| compound | symmetry | case | theory | result |
|---|---|---|---|---|
| C4H7BrINS2 | Cc | at 12 GPa | DSH | calculated smallest direct gap 3.880 eV |
| monoclinic CdSr2GeN | #11 | -3% biaxial strain in the (001) plane | optB88-vdW | density of states within about 0.2 eV of the Fermi level 0.415 states/eV per atom |